DFT results

## hcp Sn (space group P63/mmc)
DFT-LDA results
remark: doubtful: it includes the strain energy of another functional's geometry
energy difference ΔE with respect to the Pm-3m phase: 15.75 meV atom⁻¹

## CsHgBr3 (space group P63mc)
PBE+D3(BJ) results
remark: doubtful: it includes the strain energy of another functional's geometry
energy difference ΔE with respect to the Pm-3m phase: -9.28 meV atom⁻¹

## orthorhombic lead zirconium oxide (PbZrO3) (space group Pnma)
SevenNet-0 (machine-learned potential) results
energy difference ΔE with respect to the Pm-3m phase: -50.42 meV atom⁻¹

## bcc Sb
DFT-LDA results
remark: doubtful: it includes the strain energy of another functional's geometry
energy difference ΔE with respect to the Pm-3m phase: 180.6 meV atom⁻¹

## cubic perovskite PbTiO3, optimization started from an orthorhombic Pmmm cell
BLYP results
energy difference ΔE with respect to the Pm-3m phase: 0.00 meV atom⁻¹

## tetragonal SrSnO3
rigid-ion Morse (force field) results
energy difference ΔE with respect to the Pm-3m phase: -3.72 meV atom⁻¹

## cubic Te (space group Pm-3m), starting from the Pmma phase
DFT-LDA results
remark: doubtful: it includes the strain energy of another functional's geometry
energy difference ΔE with respect to the Pm-3m phase: -0.21 meV atom⁻¹

## cubic PbHfO3 (space group Pm-3m), optimization started from an orthorhombic Pmmm cell
HSE06 hybrid DFT results
remark: doubtful: it includes the strain energy of another functional's geometry
energy difference ΔE with respect to the Pm-3m phase: 0.01 meV atom⁻¹

## SrZrO3 (space group Amm2)
DFT (PBEsol) results
remark: doubtful: it includes the strain energy of another functional's geometry
energy difference ΔE with respect to the Pm-3m phase: -4.48 meV atom⁻¹

## ilmenite NaNbO3
DFT (PBEsol) results
energy difference ΔE with respect to the Pm-3m phase: -27.70 meV atom⁻¹

## In (space group Im-3m)
PET-OMAD-S (machine-learned potential) results
energy difference ΔE with respect to the Pm-3m phase: -103.1 meV atom⁻¹

## LaAlO3 (space group Imma)
MACE-MPA-0 (machine-learned potential) results
energy difference ΔE with respect to the Pm-3m phase: -6.93 meV atom⁻¹

## orthorhombic cesium lead bromide (CsPbBr3) (space group Amm2)
PET-OMAD-S (machine-learned potential) results
energy difference ΔE with respect to the Pm-3m phase: -17.05 meV atom⁻¹

## orthorhombic cesium lead chloride (CsPbCl3) (space group Amm2)
r2SCAN meta-GGA results
remark: doubtful: it includes the strain energy of another functional's geometry
energy difference ΔE with respect to the Pm-3m phase: -9.79 meV atom⁻¹

## tetragonal BaTiO3 (space group P4mm)
DFT (PBE) results
energy difference ΔE with respect to the Pm-3m phase: -11.49 meV atom⁻¹

## tetragonal perovskite SrNbO3 (space group I4/mcm)
DFT (PBE) results
remark: doubtful: it includes the strain energy of another functional's geometry
energy difference ΔE with respect to the Pm-3m phase: -7.72 meV atom⁻¹

## orthorhombic yttrium aluminum oxide (YAlO3) (space group Pnma)
MACE-MPA-0+D3(BJ) (machine-learned potential) results
energy difference ΔE with respect to the Pm-3m phase: -116.5 meV atom⁻¹

## tetragonal Ti3Nb intermetallic (space group I4/mmm)
MS2 results
remark: doubtful: it includes the strain energy of another functional's geometry
energy difference ΔE with respect to the Pm-3m phase: 4.20 meV atom⁻¹

## orthorhombic calcium tin oxide (CaSnO3) (space group Amm2)
WC results
remark: doubtful: it includes the strain energy of another functional's geometry
energy difference ΔE with respect to the Pm-3m phase: -27.44 meV atom⁻¹

## cubic perovskite PbSnO3 (space group Pm-3m), started as Pmmm
MACE-MPA-0 (machine-learned potential) results
energy difference ΔE with respect to the Pm-3m phase: 0.00 meV atom⁻¹

## cubic perovskite BaSnO3, relaxed from P4mm
rigid-ion Morse (force field) results
energy difference ΔE with respect to the Pm-3m phase: 0.00 meV atom⁻¹

## rhombohedral strontium titanium oxide (SrTiO3) (space group R3m)
DFT (PBE) results
energy difference ΔE with respect to the Pm-3m phase: -1.44 meV atom⁻¹

## BaPbO3 (space group Imma), started as Imma
PW91 results
remark: doubtful: it includes the strain energy of another functional's geometry
energy difference ΔE with respect to the Pm-3m phase: -26.93 meV atom⁻¹

## simple cubic Bi (space group Pm-3m), started as P21/m
DFT-LDA results
remark: doubtful: it includes the strain energy of another functional's geometry
energy difference ΔE with respect to the Pm-3m phase: -1.43 meV atom⁻¹